crystal & symmetry & case & theory & lattice heat conductivity [W m⁻¹ K⁻¹] & lattice thermal conductivity κ$_{pure}$ of isotopically pure material [W m⁻¹ K⁻¹] & phonon thermal conductivity κ$_{ph}$ in grains of size 100 nm [W m⁻¹ K⁻¹] & lattice thermal diffusivity α$_L$ [mm²/s] & isochoric heat capacity Cv [MJ/(m³ K)] & heat-capacity-weighted phonon–phonon linewidth in per cent of frequency \\
\hline
Sr$_4$BiNTe & #107 & for T = 600 K & r2SCAN+rVV10 & 0.96 & 0.96 & 0.80 & 0.74 & 1.30 & 5.8 \\